Simulation summary

Within HSE06+rVV10 on r²SCAN+rVV10 geometries, Cs adatom on free-standing DV-graphene with 4 rim C atoms exchanged for N (remark: not checked against measurements) is found to have a cross-layer diffusion barrier starting at the landing site of 8.43 eV.
The etch step PF3(g) → F (on 1 Ti) + PF2 (on 1 O and 1 Ti) (PF3 breaking its P-F bond) on bare rutile TiO2(110) (1.15 nm² cell) was studied in ωB97M-V//r²SCAN+rVV10 (remark: not checked against measurements; sensitive to the slab's thickness), where its activation energy from the adsorbed state equals 1.03 eV, its transition-state energy relative to the separated reactants equals 0.35 eV, its activation energy of the reverse reaction equals 2.12 eV and its max_(i<j) (Ej − Ei) along the reaction path equals 1.03 eV.